DFT results

Q: What does DFT (r2SCAN) give for Ag1 Au1 S4 (P2/c)?
A: The hydrostatic pressure coefficient of the energy gap is -47.0 meV/GPa, the computed volume deformation potential of the band gap a$_{V}$ is 1.79 eV and the bulk modulus of elasticity is 38.0 GPa.